Computed values

When polar orthorhombic Hf0.5Zr0.5O2 (space group Pca2_1) with 6.25% of the cations replaced by Y and 6.25% by Ta ((001) film, biaxial strain ε = -2%, one Hf14Zr14Y2Ta2O64 quasirandom cell, lowest-lying unconstrained +P to −P path found, 32 f.u.) is calculated with DFT-r2SCAN (remark: not checked against measurements; the path passes a structure below both polar states), the transition-state energy for polarization switching, relative to the initial polar state is 32.8 meV per formula unit.
We ran DFT-PBEsol on o-ZrO2 (Pca2_1) anion-doped with S on 3.12% of the anion sublattice (zero stress, Zr32O62S2 supercell, lowest-energy unconstrained polarization switching path found for 32 formula units) (remark: not checked against measurements) and found that its transition-state energy for polarization switching, relative to the initial polar state is 28.3 meV per formula unit.
We ran DFT-PBEsol on neodymium-doped wurtzite GaN (25% of cation sites) (no applied stress, one quasirandom Ga36Nd12N48 supercell, single-domain homogeneous reversal by way of the h-BN-type structure) (remark: not checked against measurements) and found that its transition-state energy for polarization switching, relative to the initial polar state is 333.6 meV per formula unit, its total energy change on polarization reversal with the dopant configuration frozen is 11.4 meV per formula unit and its P_s along c (ΔP/2) is 112.9 μC/cm².
We ran DFT-r2SCAN on wz-AlN:Mg,Hf with 16.7% Mg and 16.7% Hf as percentages of all cation sites ((0001) film, biaxial strain ε = +2%, one Al32Mg8Hf8N48 quasirandom cell, lowest-lying unconstrained +P to −P path found, 48 f.u.) (remark: not checked against measurements) and found that its transition-state energy for polarization switching, relative to the initial polar state is 52.4 meV per formula unit.
We ran r2SCAN+rVV10 on V,N-codoped polar orthorhombic ZrO2 (Pca2₁) with V on 3.12% of cation sites and N on 1.56% of anion sites (zero stress, single Zr31VO63N SQS cell, homogeneous polarization switching with polar and spacer layers interchanged) (remark: not checked against measurements) and found that its transition-state energy for polarization switching, relative to the initial polar state is 36.2 meV per formula unit, its total energy change on polarization reversal with the dopant configuration frozen is 8.9 meV per formula unit and its P_s along c (ΔP/2) is 50.0 μC/cm².
We ran HSE06 on r2SCAN+rVV10 geometries on N-substituted o-ZrO2 (Pca2₁, polar) with N on 3.12% of anion sites and compensating vacancies on 1.56% of O sites ((001) film at 0% biaxial strain, Zr32O61N2 cell, lowest unconstrained path found for polarization reversal in 32 formula units) (remark: not checked against measurements; its saddle is one of uniform reversal) and found that its transition-state energy for polarization switching, relative to the initial polar state is 33.9 meV per formula unit.
We ran DFT (LDA) on strontium-doped wurtzite Zn0.67Mg0.33O (4.17% of cation sites) (no applied stress, one quasirandom Zn30Mg16Sr2O48 supercell, single-domain homogeneous reversal by way of the h-BN-type structure) (remark: not checked against measurements) and found that its transition-state energy for polarization switching, relative to the initial polar state is 63.1 meV per formula unit, its total energy change on polarization reversal with the dopant configuration frozen is 0.8 meV per formula unit and its P_s along c (ΔP/2) is 81.8 μC/cm².
When polar orthorhombic ZrO2 (space group Pca2_1) with 6.25% of the cations replaced by Ca and 12.5% by Ta (zero stress, single Zr26Ta4Ca2O64 SQS, homogeneous polarization switching via the tetragonal phase) is calculated with DFT (LDA) (remark: not checked against measurements), the transition-state energy for polarization switching, relative to the initial polar state is 34.7 meV per formula unit, the total energy change on polarization reversal with the dopant configuration frozen is -10.7 meV per formula unit and the P_s along c (ΔP/2) is 54.6 μC/cm².